Computed values

NiAs-type MgSe
functional: HSE
calculated energy band gap: 3.35 eV
experiment: MgSe (zinc blende, F-43m): band gap 4.05 eV (300 K)